crystal, symmetry, case, theory, remark, result
TaNb2N3, C2/m, at 7.5 GPa, r2SCAN+rVV10, -, density of states within about 0.4 eV of the Fermi energy 0.378 states/eV per atom
Ni2FeMn, Pmmm, under biaxial strain of -1% in the (001) plane, PBEsol, -, density of states within about 0.4 eV of the Fermi energy 0.967 states/eV per atom; maximum local spin moment 2.716 μB; ΔE vs. the undeformed cell 3.271 meV atom⁻¹; half-trace of the in-plane stress tensor (compression negative) -4.475 GPa
ZrSi5C2Ge4, Cm, -, PBE, doubtful, density of states within about 0.4 eV of the Fermi energy 0.121 states/eV per atom
Ti6CN5, P2/m, "+3% strain along [010], no Poisson relaxation", LDA, "doubtful: the average over energy may be far from the value at the Fermi level itself, and can even change the other way", density of states within about 0.4 eV of the Fermi energy 0.408 states/eV per atom
Sn4Cu3Au4Pd, C2/m, [001] axis strained uniaxially by -2.4%, LDA, -, density of states within about 0.4 eV of the Fermi energy 0.320 states/eV per atom; axial stress under uniaxial loading (tensile positive) -3.178 GPa
NbTaC2, C2/m, -, PBE, -, density of states within about 0.4 eV of the Fermi energy 0.340 states/eV per atom
MnFe2Co4Ni5, Pmmm, -, PBE, -, density of states within about 0.4 eV of the Fermi energy 1.006 states/eV per atom; spin polarization near E_F -17.06 %; maximum local spin moment 2.720 μB
W8TiHf3, R3m, [0001] axis strained uniaxially by +1.6%, r2SCAN, -, density of states within about 0.4 eV of the Fermi energy 0.426 states/eV per atom
FePtPdNi, Pmm2, -, PBE, -, density of states within about 0.4 eV of the Fermi energy 0.926 states/eV per atom; spin polarization near E_F -53.45 %; maximum local spin moment 3.228 μB
As2AlB3N6, P3m1, under 4 GPa pressure, PBE, -, density of states within about 0.4 eV of the Fermi energy 0.175 states/eV per atom
Sn3MoS8, R-3m, -, PBEsol, -, density of states within about 0.4 eV of the Fermi energy 0.462 states/eV per atom
Ge2SbInTe5, P3m1, "P3m1-ordered, unlike-pair fraction 30%", r2SCAN+rVV10, -, density of states within about 0.4 eV of the Fermi energy 0.238 states/eV per atom; energy per atom referenced to the P3m1-ordered phase with 20% unlike pairs 2.183 meV atom⁻¹
TiS, P63/mmc, -, LDA, -, density of states within about 0.4 eV of the Fermi energy 0.569 states/eV per atom
MoTi3Si2C6, C2, under biaxial strain of -2% in the (001) plane, LDA, -, density of states within about 0.4 eV of the Fermi energy 0.432 states/eV per atom
GaInSeTe, Cm, -, PBE+SOC, -, density of states within about 0.4 eV of the Fermi energy 0.397 states/eV per atom
VBiS4, P-6m2, FM spin arrangement, MS2, -, density of states within about 0.4 eV of the Fermi energy 0.545 states/eV per atom; spin polarization near E_F 17.44 %; maximum local spin moment 1.117 μB
ReMoS3Se, Pmm2, under biaxial strain of -1.6% in the (010) plane, rev-vdW-DF2, -, density of states within about 0.4 eV of the Fermi energy 0.400 states/eV per atom; ΔE vs. the undeformed cell 5.565 meV atom⁻¹; half-trace of the in-plane stress tensor (compression negative) -3.091 GPa
As2PCl, P3m1, constrained to the As2PBr lattice, LDA, -, density of states within about 0.4 eV of the Fermi energy 0.376 states/eV per atom
Ga2CuO4, Fd-3m, -, PBEsol, not the ground state; doubtful, density of states within about 0.4 eV of the Fermi energy 0.488 states/eV per atom
Sn6S, P-31c, -, vdW-DF, -, density of states within about 0.4 eV of the Fermi energy 0.503 states/eV per atom
GaSb, Pmmn, -, PBEsol, -, density of states within about 0.4 eV of the Fermi energy 0.487 states/eV per atom
hcp Ni, -, spin-unpolarized, PBE, "doubtful: the average over energy may be far from the value at the Fermi level itself, and can even change the other way", density of states within about 0.4 eV of the Fermi energy 2.227 states/eV per atom
Al4Ga2N3Sb3, P3m1, under 1.5 GPa pressure, LDA, -, density of states within about 0.4 eV of the Fermi energy 0.287 states/eV per atom
Ni2Ti2GeSi, P21/m, under biaxial strain of +0.5% in the (010) plane, r2SCAN, "doubtful: the average over energy may be far from the value at the Fermi level itself, and can even change the other way", density of states within about 0.4 eV of the Fermi energy 0.486 states/eV per atom
WTiO2, P-6, -, r2SCAN+rVV10, -, density of states within about 0.4 eV of the Fermi energy 0.619 states/eV per atom
V4NbSi3, I4/mcm, -, PBEsol, -, density of states within about 0.4 eV of the Fermi energy 0.754 states/eV per atom
ZnCu5O6, Amm2, -, RPBE+D3, -, density of states within about 0.4 eV of the Fermi energy 0.535 states/eV per atom
Ni9Fe2Mn, P4/mmm, "+1% (001) biaxial strain, out-of-plane dimension fixed", WC, -, density of states within about 0.4 eV of the Fermi energy 0.793 states/eV per atom; spin polarization near E_F -37.23 %; maximum local spin moment 3.331 μB
W3NbS7Se, P3m1, [1-100] axis strained uniaxially by +2%, optB86b-vdW, -, density of states within about 0.4 eV of the Fermi energy 0.192 states/eV per atom
In, R-3m, -, PBEsol, -, density of states within about 0.4 eV of the Fermi energy 0.429 states/eV per atom; maximum zone-centre phonon frequency ω_max of the modelled cell 137.2 cm^-1
InB5N4P2, P3m1, on the lattice of GaB5N4P2, r2SCAN+rVV10, -, density of states within about 0.4 eV of the Fermi energy 0.287 states/eV per atom
Mo3TiS8, Imm2, -, PBE+D3(BJ), -, density of states within about 0.4 eV of the Fermi energy 0.301 states/eV per atom